Calculated properties

compound & symmetry & system & theory & remark & result \\
\hline
SiH2CH3 adsorbed on Si-terminated MnP-type RhSi(011) (axes b < a < c) precovered with 8.8 Cl per nm² & - & 1.58 nm² cell & optB88-vdW//rev-vdW-DF2 & the same calculation in rev-vdW-DF2 missed its lab check on clean surfaces & energy of formation from CH4(g), SiH4(g) and H2(g) -0.44 eV; E_ads − E_ads(clean surface), positive if weaker 0.49 eV \\
solid Nb2(OiPr)8(OMe)2 & - & molecular solid of P-1 symmetry, primitive cell containing 1 formula unit, packing assumed from the corresponding tantalum compound & rev-vdW-DF2 & - & average length of the Nb–O bonds 1.999 Å; mean Nb···Nb distance of bridged pairs 3.501 Å; shortest intermolecular C···H distance 2.82 Å; smallest intermolecular H–H separation 2.26 Å; smallest intermolecular C–C separation 3.73 Å \\
4H-SiC & P63mc & B on C's site next to Be on Si's site, 4H polytype, charge 0, spin 1/2, on the hexagonal site of Si and the quasi-cubic site of C, about Cs symmetry, nucleus: B with 3 Si at 1.93 to 1.96 Å, part of the defect and with the most spin & HSE & this charge is never the stable one; probably depends on the cell's size & e²qQ/h for ¹¹B 5.25 MHz; EFG asymmetry parameter η 0.31; spin density integrated over the atom's Voronoi cell 0.139 electrons; s contribution to the site's PAW-sphere spin magnetisation 0.004 electrons; site-projected net spin of p character (PAW sphere) 0.090 electrons \\
reaction WOF4* + Si* → WOF3* + SiF* on Si-terminated tetragonal WSi2(112) precovered with 12.9 O per nm² & - & surface cell area 1.24 nm² & r2SCAN+rVV10//rev-vdW-DF2 & the same calculation in rev-vdW-DF2 missed its lab check on clean surfaces' barriers; the surface itself rearranges; it may split as it lands; the layer rearranges into a higher form than its reference, and a lower one may exist; the barrier may be too high, as the path starts above the reactants' lowest state; may include a further rebuilding of the surface & reaction barrier referenced to the separately adsorbed reactants 2.76 eV \\
monoclinic zirconium dioxide & No. 14 & pair made of a Ge-on-Zr substitution and a Sc-on-Zr substitution, charge 0, spin 1/2, about C1 symmetry, nucleus: Zr with 7 O at 2.04 to 2.33 Å, 2.17 Å from the atom with the most spin & r2SCAN on HSE06 geometries & a lower, rearranged state exists & e²qQ/h (⁹¹Zr) -36.0 MHz; spin density integrated over the atom's Voronoi cell -0.016 electrons \\
amorphous In-Ga-Zn oxide (In:Ga:Zn = 1:3:6) & - & random O atom, defect-free & LAK with a full core hole on r2SCAN geometries & such values missed their lab check; a learned potential made the glass & O K-edge absorption onset averaged over the 9 sites bonded to 1 Ga and 2 Zn (0.25 Mb threshold, 1 eV broadening, calibrated to the measured ZnO peak) 532.17 eV; O K-edge absorption onset averaged over the 9 sites bonded to 1 Ga and 3 Zn (0.25 Mb threshold, 1 eV broadening, calibrated to the measured ZnO peak) 532.43 eV; O K-edge absorption onset averaged over the 3 sites bonded to 1 In and 2 Ga (0.25 Mb threshold, 1 eV broadening, calibrated to the measured ZnO peak) 532.56 eV; mean O K-edge NEXAFS onset of the 6 sites having 1 In, 1 Ga and 1 Zn as bonded neighbours (threshold of 0.25 Mb, spectra broadened by 1 eV and calibrated to the experimental peak of ZnO) 532.02 eV; mean O K-edge NEXAFS onset of the 7 sites having 1 In, 1 Ga and 2 Zn as bonded neighbours (threshold of 0.25 Mb, spectra broadened by 1 eV and calibrated to the experimental peak of ZnO) 531.98 eV; O K-edge absorption onset averaged over the 3 sites bonded to 1 In and 2 Zn (0.25 Mb threshold, 1 eV broadening, calibrated to the measured ZnO peak) 531.46 eV \\
trigonal ditantalum nitride (Ta2N) & No. 162 & In hopping between interstitial positions & r²SCAN & - & QTAIM (Bader) net atomic charge of In at the saddle point -0.45 e; local magnetic moment on In in the transition state 0 μ_B; relaxation volume at the saddle point 22.3 Å3; minimum In-Ta distance at the transition state 2.38 Å; minimum In-N distance at the transition state 2.77 Å \\
Ga3AlP4 & P-43m & La on Ga's site, an ordered alloy & r²SCAN & - & nearest-neighbour La–P distance, charge state +1 2.73 Å; La off-site displacement, q = +1 0.61 Å; nearest-neighbour La–P distance, charge state 0 2.75 Å; La off-site displacement, q = 0 0.15 Å \\
wurtzite AlN & P63mc & Si on Al's site next to Y on Al's site, in its lowest form at each charge & HSE & a charge isn't stable at this strain; not checked against measurements & CTL (+1/0) referenced to the valence band edge, +2% in-plane biaxial strain on (001) 5.040 eV \\
cubic MgZn3Se4 & No. 215 & C-on-Zn substitution, ordered phase of the alloy & HSE & a further charge may be stable & max. stable charge state q 2 e \\
bare monoclinic-phase HfO2 (001) substrate & - & Ga atom (bonded to 3 C, and to O of the surface) of intact adsorbed GaEt3, adsorption density 0.95 nm⁻² & r2SCAN ΔSCF on r2SCAN+rVV10 geometries & its lab check passed, but had no case like this; the surface is metastable, as it has a lower form; its calibration, in a metal, may not carry over & Ga 2p3/2 core-level binding energy (CLBE, from the surface's pre-adsorption vacuum level, aligned to one measured peak) 1121.89 eV \\
bilayer of MoSiGeN4 (N-Si-N-Mo-N-Ge-N from the bottom) on MoSiGeN4 (N-Ge-N-Mo-N-Si-N from the bottom) in AbBcBbA BcCaCcB stacking & - & sites labeled bottom to top, uppercase for anions and lowercase for cations & LDA & not checked against measurements & van der Waals gap (distance between facing atomic planes) 2.977 Å; potential step ΔV (upper minus lower vacuum) 170.2 mV; rigid-layer shear mode frequency 16.4 cm⁻¹; LB mode frequency (rigid-layer approximation) 26.2 cm⁻¹; change in average atomic-site electrostatic potential from the bottom layer to the top layer 166.1 mV \\
reaction Ir(C2H4)2(Cp)* → Ir(C2H4)(Cp)* + C2H4* on Ir(111) & - & - & harmonic transition-state theory on optB88-vdW//rev-vdW-DF2 & the same calculation in rev-vdW-DF2 missed its lab check on barriers; an adsorbate's ring lies on the surface, and has nearly left its metal; only an estimate, as no saddle converged & 300 °C reverse rate constant per site at unit coverages, log10(k/s⁻¹) -15.7 \\
an O vacancy with added N near the interface of Al2O3 on GaN(0001) & - & 0.8 Å into the amorphous Al2O3 from interface 1, the Ga face, (0001), of GaN against Al2O3 & r²SCAN & one site in one model; a lower structure may be missing; not checked against measurements & binding energy with respect to free atomic nitrogen (positive if favorable) for a Fermi level at the GaN valence band edge 2.54 eV; Eb vs. free N atom (EF = Ev + Eg/2 in GaN, > 0 if bound) 5.07 eV \\
monoclinic (P21/c) ZrO2 with Be on 3.12% of the cation sites and compensating vacancies on 1.56% of the O sites & - & clamped to the polar phase's (111) plane at 0% biaxial strain, in its own lowest orientation, one quasi-random Zr31BeO63 cell & HSE06 on r2SCAN+rVV10 geometries & not checked against measurements; the monoclinic phase is strongly distorted & energy relative to the polar o-phase (Pca2_1) film 9.6 meV per formula unit \\
AlF3 (amorphous) & - & reaction Al* + 3 F* + 2 pyridine(g) → Al vacancy + AlF3(py)2(g) (py = pyridine) at a top Al atom (originally bonded to 5 F), 1.39 nm² surface cell & ωB97M-V//r2SCAN+rVV10 & not checked against measurements; one site of one small amorphous model & ΔE_overall per atom removed 1.42 eV \\
a free-standing (001) film of 6 cation layers cut from polar orthorhombic (Pca21) ZrO2 & - & polar axis c, 1×2 cell, with 2 × (OH⁻ added on the positive face and H⁺ added on the negative face), doped with 2 Ga for Zr and 1 O vacancy per 53 Å² cell, dopants in the outermost cation layer at the polarization's positive face & one-shot HSE06 on r2SCAN+rVV10 orbitals and geometries & the same calculation in r2SCAN+rVV10 missed its lab check; includes a lasting rearrangement of the host; the doped film is only metastable with the dopants in the middle; includes a rearrangement of a face with the dopants in the middle & segregation energy of Ga from the film's middle, negative if favorable -0.469 eV per Ga \\
subsurface interstitial F under the Co/Si-terminated CoSi2(110) surface & - & the most weakly bound atom of an adsorbed layer of 4.9 F atoms/nm² (4 per cell), with the others left on the surface, most stable site 2.15 to 4.3 Å deep & rev-vdW-DF2 & metastable, as a structure with another adatom moved lies lower & largest shift in a host atom's position caused by all fluorine atoms in the cell 1.17 Å; substrate distortion energy E_dist per cell from all fluorine atoms combined 3.49 eV \\
β-gallium(III) oxide & - & pair made of a Hf-on-Ga substitution and a Ga monovacancy, at Ga sites with 4 O neighbors (average 1.84 Å) and 4 O neighbors (average 1.84 Å), spin moment 1 μB in the -1 charge state and 0 μB in the -2 charge state, with the -1 charge state in a metastable structure & r²SCAN & it has rearranged away from the named sites; one charge is never the lowest (negative U); such energies were too low in their lab check & photon energy of vertical emission on electron capture at charge -1, if radiative 1.21 eV \\
cubic gallium phosphide (GaP) & No. 216 & In on Ga's site at the P core of the 30° Shockley partial, Burgers vector 1/6⟨112⟩, line along ⟨110⟩, glide plane (111), core structure: glide set, with its core atoms paired along the line, one defect per 15.4 Å of line & r²SCAN & - & nearest-neighbor distance of In in bulk, q = 0 2.50 Å; Lowdin charge of In, bulk defect in charge state 0 0.32 e; relaxation volume in the bulk, charge state 0 10.0 Å3 \\
rhombohedral indium gallium zinc oxide (ZnInGaO4) & No. 160 & B in an interstitial position, ordered cell, q = +3, no phonon-electron scattering, n_def = 1e20 cm⁻³, isotropic average & HSE06 (partly with r2SCAN force constants) + T-matrix and Boltzmann transport & the same calculation in r2SCAN missed its lab check on dopants that give free carriers; the defect's scattering is probably a little low; the real, disordered material conducts heat much less well & phonon thermal conductivity at 300 K including only the defect's force-constant perturbation and not its mass 14.4 W m⁻¹ K⁻¹ \\
cubic triniobium aluminide (Nb3Al) & No. 223 & free-standing 0.98 nm thick (100) film, slab of 7 atomic layers with two Al/Nb-terminated surfaces, conduction at 300 K along the in-plane <100> axis of higher conductivity & RPBE on rescaled r2SCAN geometries & not checked against measurements; functionals differ widely on its moments & ballistic conductance divided by width (Gb/W) 5.51 G₀/nm; Sharvin conductance per unit cross section GSh/A 0.434 ×10¹⁵ S/m²; Sharvin conductance per unit area relative to the bulk value 0.452; σ/σ_bulk (same constant τ) 0.305; ratio of majority-spin to total ballistic conductance 51 % \\
InP (F-43m) with B on 1.56% of the In sites (3.1×10²⁰ cm⁻³) & - & periodic array of neutral dopants, at the undoped r2SCAN+rVV10 lattice, site symmetry -43m & r²SCAN & not checked against measurements & mean NN distance dNN of B 2.096 Å; off-centre displacement of boron 0.00 Å; average nearest-neighbor distance of the replaced atom in the undoped crystal 2.549 Å \\
alpha-aluminum oxide & - & Hg-on-Al substitution, charge 0, spin 1/2, about C1 symmetry, nucleus: Al with 6 O at 1.84 to 1.97 Å, 1.89 Å from the atom with the most spin & HSE & the isotropic part lacks core polarization & smallest-magnitude principal value of the ²⁷Al hyperfine tensor -6.50 MHz; principal ²⁷Al hyperfine coupling of second-largest magnitude -7.28 MHz; largest-magnitude principal component of A(²⁷Al) -7.85 MHz \\